DFT results

Sc3NiGa3Ge2 [P31m], Si substituting for Ge, 1 in 6
functional: DFT-r2SCAN
electronic density of states near the Fermi level (within about 0.4 eV): 0.454 states/eV per atom

Ti3Sb [I4/mcm]
functional: DFT-HSE06
electronic density of states near the Fermi level (within about 0.4 eV): 0.704 states/eV per atom

Rb2PdH4 [P42/mnm]
functional: PBEsol+DMFT
largest persistent d-electron local moment in the paramagnet: 0.023 μB
max. instantaneous d moment: 0.660 μB

NbRh [P2/m], (001) surface, 18.0 Å film
functional: HSE03
electronic density of states near the Fermi level (within about 0.2 eV): 0.826 states/eV per atom